We ran r²SCAN on Ru at the Σ3 (111)[1-10] symmetric tilt grain boundary in fcc Ir (one solute atom per 0.77 nm²) (remark: not checked against measurements) and found that its free-surface segregation energy from a substitutional site in bulk Ir (negative if bound) (solute left where the cleavage finds it) is 0.28 eV.